DFT results

Ag1 Ca3 (space group No. 187) by BEEF-vdW (remark: doubtful) => avg. Fermi velocity vF 3.481 10⁵ m/s
Br2 La1 (space group No. 160), under biaxial strain of +2.4% in the (0001) plane, other dimensions fixed by HSE06+D3(BJ) => avg. Fermi velocity vF 1.470 10⁵ m/s, energy difference ΔE with respect to the unstrained lattice 7.988 meV atom⁻¹, ⟨σ∥⟩ (tension positive) 1.587 GPa
CsCl-type MnPd, under biaxial strain of +1% in the (110) plane by mBEEF (remark: not the ground state; doubtful) => avg. Fermi velocity vF 5.419 10⁵ m/s
Au1 Ga1 Mg1 Y1 (space group No. 216), +2% uniaxial deformation along [110], cell otherwise fixed by TM => avg. Fermi velocity vF 8.147 10⁵ m/s